Computed values

crystal & case & method & TS distance between the As and Ga atoms that become bonded [Å] & TS distance between the H and As atoms that become bonded [Å] & TS bond length of the As–H bond that is cleaved [Å] & lower bound on ν‡ (imaginary mode, absolute value) [1/cm] \\
\hline
pristine GaAs(110) surface with +3.0% strain applied in the surface plane & reaction AsH3(g) → AsH2* + H* (dissociative adsorption; AsH2 goes to the Ga atom and H to the As atom) at two bonded surface atoms (bare Ga and bare As), surface cell area 1.44 nm² & r2SCAN+rVV10 & 2.48 & 1.80 & 1.84 & 837 \\